Computed values

Compound  Symmetry  System  Method  Remark  Result
amorphous Si3N4 with 4.3×10¹⁴ cm⁻² NH2 and 4.3×10¹⁴ cm⁻² NH  -  reaction Mo(CO)6 → Mo(CO)5* + CO at a full inhibitor layer of butyltrihydroxysilane (bound by Si(nBu)(OH)3 + NH2* → SiC4H11O3* + NH3; 3.4 per nm²), in-plane cell area 1.16 nm²  HSE06-D3(BJ)//r²SCAN+rVV10  not checked against measurements; from a constrained structure, not a true saddle; its edge-sharing tetrahedra may be unusually reactive; one patch of a glass that a learned potential made; the slab has a lower form  ΔE_TS (vs. separated reactants) 3.94 eV; E_TS − E_IS, with the adsorbed state as initial state (IS) 4.48 eV; ΔE_TS = E_TS(with inhibitor) − E_TS(without inhibitor), best site on each surface 3.46 eV
a-InGaZnO4 (low density, 5.24 g/cc)  -  metal atom (of those within 4 Å) whose 1s level changes most at an O vacancy (charge +2)  r²SCAN ΔSCF  not checked against measurements; a learned potential made the glass; without the cell's charged background, about 0.2 eV higher per unit of positive charge; some sites include a lasting rearrangement of the glass  Ga 2p core-level shift (CLS) averaged over 7 Ga sites and referenced to the mean Ga binding energy in the defect-free film 0.62 eV; Ga 2p XPS binding-energy shift from the element's average in the defect-free film (lowest of 7 sites occupied by Ga) -0.56 eV; Ga 2p chemical shift with respect to the average Ga 2p binding energy in the defect-free film, highest of 7 sites where that atom is gallium 1.62 eV
amorphous SiO2 with a surface OH density of 4.1 nm⁻²  -  Si atom (in Cl4HOSi2; bonded to 3 Cl and Si) of the adsorbed product of the step O-Si(SiCl3)Cl2* + H2O → O-Si(SiCl3)Cl(OH)* + HCl (earlier: Si2Cl6 binds at O-H and loses Cl as HCl; SiCl3 = trichlorosilyl), adsorption density 0.69 nm⁻²  HSE06 ΔSCF on r²SCAN+rVV10 geometries  not checked against measurements; one small patch, and a learned potential made the glass; the surface is metastable, as it has a lower form; the product may have lower forms  ΔBE(Si 2p3/2) vs. Si bonded to 3 Cl and Si in Si2Cl6(g) -0.65 eV
anatase TiO2 supercell of 8 formula units with 1 Ti replaced by Sc and 1 H added interstitially  -  lowest-energy configuration found, zero stress, space group Cm, ideal anatase axes with a ≤ b  GGA-PBEsol  the same calculation in PBEsol on the r2SCAN+rVV10 structure missed its lab check  ion-clamped dielectric constant in the a direction 6.47; bb component of the electronic dielectric tensor 6.06; cc component of the high-frequency dielectric tensor ε_∞ 5.82
Ru  P63/mmc, hexagonal  decohesion at a (0001) layer of interstitial carbon atoms, 1 C per 4 primitive in-plane unit cells (planar density 3.95 × 10¹⁴ cm⁻²), electrically neutral cell, fracture plane between layers initially 2.13 Å apart  r²SCAN  not checked against measurements  change in relaxed ideal work of fracture per C atom (energy at the new surface minus that in the bulk, negative if embrittling) -1.71 eV; relative change in relaxed work of separation with respect to the pure crystal -18.9 %; relaxed cleavage energy (sum over both faces) 4.65 J/m2
unsupported (001) nanosheet comprising 6 cationic layers of t-HfO2 (P42/nmc)  -  orientation given for a 3.6 × 3.6 × 5.2 Å bulk cell, each surface with 2 NH in place of 2 O per 25 Å²  r²SCAN+rVV10  not checked against measurements; it may have no barrier to the lower form; only metastable  mean effective coordination number CN_eff for cation plane 1 from the top surface and its counterpart from the bottom surface 5.0; mean effective coordination number CN_eff for cation plane 2 from the top surface and its counterpart from the bottom surface 6.3; mean effective coordination number CN_eff for cation plane 3 from the top surface and its counterpart from the bottom surface 6.5
clean MgO(100) surface  -  F atom (bonded to W; one of 2 alike) of intact adsorbed WF6, adsorption density 0.71 nm⁻²  HSE06 ΔSCF on r²SCAN+rVV10 geometries  its lab check passed, but had no case like this; a bond of the surface opens; less sure, as electrons probably drifted into a level that the hole pulls down  F 1s core ionization energy (relative to the vacuum level of the surface with no adsorbate, calibrated using one experimental peak) 689.89 eV
Zn-Ta co-doped wurtzite AlN with 33.3% Zn and 16.7% Ta on the cation sites  -  fully relaxed, single Al24Zn16Ta8N48 SQS  HSE  linear only in small strains  c-axis longitudinal speed of sound under open-circuit conditions 6.51 km/s
a free-standing (100) film of 6 cation layers cut from non-polar orthorhombic (Pbcn) ZrO2  -  indexed on a 5.0 × 5.6 × 5.2 Å cell, bare  r²SCAN+rVV10  not checked against measurements; the Pbcn crystal isn't quite a minimum; it may have no barrier to the lower form; only metastable; the k-mesh can miss a band edge  bulk-referenced EA on the higher-vacuum-level side of the slab 3.11 eV; E_vac − E_CBM(bulk) at the face with the lower vacuum level 3.09 eV
amorphous In-Ga oxide (In:Ga = 1:1)  -  O atom (bonded to 2 In and 1 Ga at 1.77 to 2.17 Å), defect-free, quenched sample 4  LAK on r²SCAN geometries  such values missed their lab check; a learned potential made the glass  C_Q(¹⁷O) 4.37 MHz
4H-SiC  P63mc, hexagonal  H–H defect pair (H_i–H_i), 4H polytype, charge 0, C3v symmetry, local vibrational mode: the highest of 3, mainly a stretch of H-H  PBEsol at r²SCAN's lattice  -  harmonic wavenumber ν̃ 3769 cm^-1
porous OSG low-k dielectric (SiCOH) with Si:CH3 = 3:2 (represented by Si27C18O45H54)  -  one HF molecule, most stable site in a single supercell, center 2.54 Å from the nearest unperturbed host atom, shortest guest–host distance d(H–O) = 1.69 Å  r²SCAN+rVV10  not checked against measurements; the glass is a bond-switching model  solution energy E_sol (gas-phase reference, negative = bound) -0.51 eV; zero-point energy correction to the solution energy 0.07 eV